compound; space group; theory; remark; electron mean free path at 295 K, as ρλ over the phonon-limited resistivity (along a) [nm]; electron mean free path at 295 K, as ρλ over the phonon-limited resistivity (along b) [nm]; electron mean free path at 295 K, as ρλ over the phonon-limited resistivity (along c) [nm]; current-weighted electron mean free path at 295 K (along a) [nm]; current-weighted electron mean free path at 295 K (along b) [nm]; current-weighted electron mean free path at 295 K (along c) [nm]
LiIr3 intermetallic; Imm2; PBEsol + Boltzmann transport; the same calculation in r2SCAN missed its lab check; 5.81; 4.46; 4.97; 6.72; 5.23; 5.48